Within PBEsol, boron nitride in P63mc (WZ, (0001)[1-100] shear loading, other σij = 0) (remark: the same calculation in r2SCAN missed its lab check; in r2SCAN an instability sets in before the peak; the crystal gives way abruptly) is found to have an ideal shear strength (ISS) taken as the first peak in true stress of 71.3 GPa.